{"formula": "bare Mo(110)", "case": "bis(acetylacetonato)dioxomolybdenum adsorbed on a full inhibitor layer of acetylacetone (enol) (bound by Hacac → C5H7O2* + ½ H2; 3.3 per nm²), less one molecule per cell,, 1.54 nm² cell", "xc": "r²SCAN+rVV10", "remark": "the inhibitors move aside, over an unknown barrier", "shortest distance from the molecule's O to the surface's Mo [Å]": 2.03, "height of the precursor's Mo above the undisturbed layer's top heavy atom [Å]": -0.7, "net Bader charge of the adsorbed molecule [e]": -1.96}